Crystal; Space group; System; Theory; Remark; Valence band maximum below the vacuum level [eV]
In6TeSe2S3; Cm, no. 8; two-dimensional structure, 2 layers; PBE+D3(BJ); doubtful; 6.01